When Sn<sub>4</sub>Au<sub>3</sub>CuEu<sub>2</sub> (space group No. 21) is calculated with r2SCAN meta-GGA (remark: doubtful: it includes the strain energy of another functional's geometry), the ΔE<sub>f</sub> is -0.5 eV/atom.

When InGaAlAs3 (space group I4mm) is calculated with DFT (PBEsol), the ΔE<sub>f</sub> is -0.1 eV/atom.

When ordered YAs<sub>0.5</sub>Sb<sub>0.5</sub> (space group No. 156) is calculated with r2SCAN+rVV10 (remark: doubtful: it includes the strain energy of another functional's geometry), the ΔE<sub>f</sub> is -1.5 eV/atom.

When CuTa (space group No. 221) is calculated with PET-OMat-S (machine-learned potential), the ΔE<sub>f</sub> is 0.2 eV/atom.

We ran PET-OMat-S (machine-learned potential) on RhTa (space group No. 123) and found that its ΔE<sub>f</sub> is -0.5 eV/atom.

We ran HSE06 hybrid DFT on BiSc<sub>2</sub>S (space group No. 166) and found that its ΔE<sub>f</sub> is -1.4 eV/atom.

We ran SG4 on CeCs<sub>2</sub>Br<sub>6</sub> (space group No. 164) and found that its ΔE<sub>f</sub> is -1.8 eV/atom.

When MnHfC (space group No. 189) is calculated with PET-OMat-S (machine-learned potential), the ΔE<sub>f</sub> is -0.4 eV/atom.

When CrB-type YGe is calculated with r2SCAN meta-GGA, the ΔE<sub>f</sub> is -1.0 eV/atom.

We ran MACE-MPA-0 (machine-learned potential) on NiRh<sub>2</sub>Ru<sub>7</sub> (space group No. 156) and found that its ΔE<sub>f</sub> is 0.0 eV/atom.

When Ag3Ga2AlSeS5 (space group P1) is calculated with BEEF-vdW (remark: doubtful: it includes the strain energy of another functional's geometry), the ΔE<sub>f</sub> is -0.6 eV/atom.

When In<sub>6</sub>AgCuPd<sub>8</sub> (space group No. 139) is calculated with SevenNet-l3i5 (machine-learned potential), the ΔE<sub>f</sub> is -0.4 eV/atom.

When CdZn6Te7 (space group R3m) is calculated with r2SCAN meta-GGA, the ΔE<sub>f</sub> is -0.6 eV/atom.

When RhIrSrO<sub>6</sub> (space group No. 163) is calculated with r2SCAN meta-GGA, the ΔE<sub>f</sub> is -1.4 eV/atom.

We ran r2SCAN+rVV10 on Mo2ZrS4Te2 (space group P-3m1) and found that its ΔE<sub>f</sub> is -0.9 eV/atom.

We ran PET-MAD-S 1.6 (machine-learned potential) on AuMgBa<sub>6</sub> (space group No. 139) and found that its ΔE<sub>f</sub> is -0.2 eV/atom.

When Zr<sub>2</sub>Sr<sub>2</sub>N<sub>5</sub> (space group No. 123) is calculated with r2SCAN+rVV10, the ΔE<sub>f</sub> is -1.1 eV/atom.

When W<sub>4</sub>HfSi<sub>3</sub>C<sub>8</sub> (space group No. 156) is calculated with MS-B86bl, the ΔE<sub>f</sub> is 0.4 eV/atom.

We ran r2SCAN+rVV10 on HgZn<sub>2</sub>P<sub>6</sub>F<sub>6</sub> (space group No. 12) and found that its ΔE<sub>f</sub> is -1.3 eV/atom.

We ran r2SCAN+rVV10 on TiGaInScO<sub>6</sub> (space group No. 146) and found that its ΔE<sub>f</sub> is -2.7 eV/atom.

When SnFr<sub>2</sub>H<sub>6</sub> (space group No. 164) is calculated with HSE06 hybrid DFT, the ΔE<sub>f</sub> is 0.0 eV/atom.

When In<sub>2</sub>Zn (space group No. 225) is calculated with HSE06 hybrid DFT, the ΔE<sub>f</sub> is 0.0 eV/atom.

When Zr4Ag3Pd5Sn4 (space group P-43m) is calculated with HSE06 hybrid DFT (remark: doubtful: it includes the strain energy of another functional's geometry), the ΔE<sub>f</sub> is -0.6 eV/atom.

When AgScCs<sub>2</sub>F<sub>6</sub> (space group No. 225) is calculated with PET-MAD-S 1.6 (machine-learned potential), the ΔE<sub>f</sub> is -3.2 eV/atom.

We ran r2SCAN meta-GGA on GaMg<sub>2</sub>O<sub>4</sub> (space group No. 139) and found that its ΔE<sub>f</sub> is -1.9 eV/atom.

When V<sub>3</sub>WP<sub>4</sub> (space group No. 6) is calculated with DFT (PBEsol), the ΔE<sub>f</sub> is -0.8 eV/atom.

When W<sub>7</sub>Ta (space group No. 71) is calculated with r2SCAN meta-GGA, the ΔE<sub>f</sub> is -0.1 eV/atom.

When V<sub>3</sub>NbSe<sub>6</sub>Te<sub>2</sub> (space group No. 156) is calculated with r2SCAN+D3(BJ), the ΔE<sub>f</sub> is -0.8 eV/atom.

We ran MS-PBEl on fluorobenzoic acid (space group No. 4) (remark: doubtful: it includes the strain energy of another functional's geometry) and found that its ΔE<sub>f</sub> is -0.3 eV/atom.

When Si5Ge6C (space group Pm) is calculated with HSE06 hybrid DFT, the ΔE<sub>f</sub> is 0.2 eV/atom.

We ran r2SCAN meta-GGA on LuYH<sub>2</sub>O<sub>2</sub>S<sub>2</sub> (space group No. 6) and found that its ΔE<sub>f</sub> is -2.3 eV/atom.

When NiRu<sub>2</sub>Si<sub>2</sub> (space group No. 156) is calculated with MACE-MPA-0 (machine-learned potential), the ΔE<sub>f</sub> is -0.1 eV/atom.